When C diffusion along the coincidence interface of Ru(0001) with Si-terminated 3C-SiC(111) (coincidence-site match of 4:3 surface cells, θ = 30°, SiC strain 1.4%, 1.4%) is calculated with DFT (PBEsol) (remark: the same calculation in r2SCAN missed its lab check; an idealized interface), the energy barrier for interstitial carbon migration parallel to [2-1-10] is 1.46 eV and the energy barrier for interstitial carbon migration parallel to [01-10] is 1.46 eV. We ran HSE06 hybrid DFT on N on C's site with added H near the interface of nitrided SiO2 on the polar faces of 4H-SiC (nitrided SiO2/4H-SiC interface 1 (Si face, (0001)), 6.4 Å into the 4H-SiC) (remark: one site in one model; shallow levels aren't counted; its depth differs with its charge) and found that its thermodynamically stable charge state with E_F at the 4H-SiC valence band maximum is 2 e and its equilibrium charge state at E_F = E_C in 4H-SiC is 0.00 e.